tetragonal intermetallic Li3MgV2Pd18 in I4mm by r2SCAN+rVV10 (remark: doubtful: it includes the strain energy of another functional's geometry) → energy of formation -0.28 eV per atom
monoclinic S2Se2SnTi in Cm by rev-vdW-DF2 → volume 23.4 Å³ per atom